First-principles data

We ran r2SCAN on HSE06 geometries on Mg on Si's site next to Sc on Si's site in 4H-SiC (space group P63mc) (4H polytype, charge -1, spin 1, on the hexagonal site of Si and the quasi-cubic site of Si, about C1 symmetry, nucleus: Sc with 4 C at 2.10 to 2.18 Å, part of the defect, 2.1 Å from the atom with the most spin) (remark: transition-metal guests' couplings missed their lab check; the ground state is unsure) and found that its isotropic ⁴⁵Sc hyperfine coupling a is 26.5 MHz and its axial ⁴⁵Sc hyperfine coupling b (A∥ = a + 2b) is 14.0 MHz.
When Cd single atom + 2 V_Se2 (adjacent columns) in free-standing 1H-WSe$_2$ monolayer (adsorbed state, 77-atom supercell of the sheet) is calculated with HSE06+rVV10 on r2SCAN+rVV10 geometries, the highest filled level relative to the vacuum (on the atom's side) is -5.27 eV and the lowest empty level relative to the vacuum (on the atom's side) is -4.20 eV.